Computed values

| formula | space group | case | method | remark | result |
|---|---|---|---|---|---|
| gallium arsenide | F$\bar{4}$3m, #216 | intrinsic Frank partial, partial with b = 1/3⟨111⟩ bounding a (111) stacking fault, ξ ∥ ⟨110⟩, lowest-energy core of those found, dipole supercell with cores 18 Å apart | DFT-r2SCAN | not checked against measurements | pre-logarithmic factor of the dislocation elastic energy 0.342 eV/Å; ΔV/L, averaged over the As and Ga cores 2.8 Å³/Å |
| InN | P63mc | threading screw (c-type) dislocation, Burgers vector [0001], line along [0001], lowest core structure found, dipole array with cores 20 Å apart | DFT-r2SCAN | not checked against measurements | pre-logarithmic factor of the dislocation elastic energy 0.824 eV/Å; ΔV/L of the dislocation -0.5 Å³/Å |